First-principles data

formula, space group, case, functional, remark, result
Sc₃RhPd₂Ga₃ (101̄0) surface, P6̄2m, 6.3 Å film, DFT-r2SCAN, -, DOS within ~0.2 eV of E_F 0.789 states/eV per atom
LaN2, Fm-3m, "(110) surface, 8.1 Å film", DFT-r2SCAN, doubtful, minimum interatomic distance 1.185 angstrom
SrAu₂ZnSn (1 0 0) surface, I4̄m2, 6.6 Å film, HISS, doubtful, DOS within ~0.2 eV of E_F 0.391 states/eV per atom
Nb2Pd, P4/nmm, "Li substituting for Pd, 1 in 8", DFT-HSE06, doubtful: it includes the strain energy of another functional's geometry, substitutional energy 1.22 eV
Nb₆CN₂, P312, "substitutional O on the N site (site 2 of 2), 1 in 6", DFT-PBEsol, -, DOS within ~0.4 eV of E_F 0.366 states/eV per atom
Ba₃AlSn₂O₉, P3̄m1, "neutral Sn vacancy, 30-atom cell, from the pure elements", DFT-HSE06, doubtful: it includes the strain energy of another functional's geometry, formation enthalpy 13.01 eV
Sr2Cu2Zn, C2/m, "Au substituting for Cu, 1 in 14", DFT-r2SCAN, -, a-axis length 7.415 angstrom; cell length b 9.541 angstrom; cell parameter along the c axis 4.292 angstrom; average distance from the impurity site to the 3 nearest atoms 2.704 angstrom; relative change in volume per atom 0.393 %
Zr₆MnS₂, P31m, "neutral S vacancy, 27-atom cell", DFT-HSE06, doubtful, total magnetization of the cell 6.435 μB
Ti₃InN (0 1 0) surface, C2/m, 6.2 Å film, DFT-PBEsol, -, surface formation energy 1.80 J/m^2
CdSb₂, P3̄m1, -, DFT-PBEsol, -, V/N 27.1 Å3/atom
IrRhNi₂Al₄ (1 1 0) surface, P4/mmm, 4.1 Å film, DFT (LDA), -, computed bandgap 0.00 eV
Hf₂Nb₂TiC₅, R3m, "substitutional Zr on the Ti site, 1 in 4", DFT-r2SCAN, -, substitutional energy 0.08 eV